{"formula": "Ta (110) on top of ZrO₂ (001) (baddeleyite type)", "xc": "r²SCAN+rVV10", "remark": "this method failed a lab check: a work of adhesion's change between two substrates", "work of separation [J/m^2]": 2.56, "work of adhesion Wad (at most 2γ_metal) [J/m^2]": 2.56, "contact angle θ [°]": 96.0}
{"formula": "Li (110) (Im3̄m)/TaO₂ (100) (P4₂/mnm)", "xc": "r²SCAN+rVV10", "work of separation [J/m^2]": 1.47, "minimum atom–atom distance between film and substrate [angstrom]": 1.84, "Φ(film) − Φ(substrate) [eV]": -1.20}
{"formula": "FeAl₆ (001) (Cmcm)/Bi₂O₂S (110) (Pnnm)", "xc": "r²SCAN+rVV10", "remark": "this method failed a lab check: work of separation", "work of separation [J/m^2]": 2.28}
{"formula": "CoSi₂ (110) (Fm3̄m)/CdCN₂ (112̄0) (R3̄m)", "xc": "r²SCAN+rVV10", "remark": "this method failed a lab check: work of separation", "work of separation [J/m^2]": 1.10}